Calculated properties

Formula & Symmetry & System & Functional & Remark & Result \\
\hline
Mn$_2$NF$_3$ & F$\bar{4}$3m, cubic & - & r²SCAN+U+rVV10, by a search for non-collinear orders & - & net moment μ$_{net}$ with unconstrained spin directions 8.00 μB per formula unit \\
BaMnGe & P4/nmm, tetragonal & - & r²SCAN & - & crystal density 5.44 g/cc; energy above the convex hull of competing phases -53 meV atom⁻¹; atomization energy per atom 3.59 eV atom⁻¹; total DOS at the Fermi energy 0.10 per eV per atom \\
LaVP$_2$ & Pnma, orthorhombic & - & r²SCAN+rVV10 & - & magnetization M 0.00 μ_B/atom \\
LaV$_2$Ag & Pmma, orthorhombic & - & r²SCAN & - & cell volume per atom 21.3 Å³/atom \\
Mn$_2$FeGa & Imm2, orthorhombic & - & r²SCAN & - & cell volume per atom 13.0 Å³/atom \\
Mo$_2$O$_3$ & P4/mbm, tetragonal & non-spin-polarized & r²SCAN & - & cell volume per atom 13.4 Å³/atom \\
Co$_3$GaGe$_3$ & F222, orthorhombic & - & r²SCAN & - & crystal density 8.04 g/cc; energy above the convex hull of competing phases 84 meV atom⁻¹; atomization energy per atom 4.13 eV atom⁻¹; total DOS at the Fermi energy 0.07 per eV per atom \\
YZrCo$_4$ & F$\bar{4}$3m, cubic & - & isotropic Eliashberg theory in PBEsol & - & isotropic Migdal–Eliashberg critical temperature 0.0 K \\
Cu$_3$GaO$_6$ & P$\bar{3}$m1, trigonal & - & r²SCAN & - & crystal density 5.81 g/cc; energy above the convex hull of competing phases 138 meV atom⁻¹; atomization energy per atom 4.01 eV atom⁻¹ \\
Sr$_2$AuCdSnBi & P3m1, trigonal & - & HSE06 with spin-orbit coupling & - & energy gap E$_g$ from HSE06 with spin-orbit interaction 0.00 eV; E$_{inv}$ (HSE06, negative for inverted bands) -0.13 eV \\
SrCuO & P4/nmm, tetragonal & - & r²SCAN & the magnetic order is undecided & magnetization M 0.08 μ_B/atom \\
NiAl$_2$ZrN$_4$ & Pmm2, orthorhombic & - & r²SCAN & the magnetic order is undecided & largest atom-resolved magnetic moment 1.23 Bohr magnetons; saturation magnetic polarisation J$_s$ 0.00 T; abs(P(E$_F$)) 0.00 %; FM stabilisation energy against the most favourable competing order -4 meV per magnetic atom \\
ScNbO3 & P1 & - & r²SCAN & - & crystal density 5.33 g/cc; atomization energy per atom 7.05 eV atom⁻¹ \\
Ba$_3$YWAs$_5$ & P$\bar{1}$, triclinic & - & r²SCAN & - & crystal density 5.42 g/cc; energy above the convex hull of competing phases 129 meV atom⁻¹; atomization energy per atom 4.33 eV atom⁻¹ \\
Ge3Sb4 & R-3m & - & r²SCAN+rVV10 & - & E$_{form}$ 0.09 eV atom⁻¹ \\
Tc2Al & I4/mmm & compare: elements & GGA-PBEsol & - & E$_g$ (PBEsol) 0.00 eV \\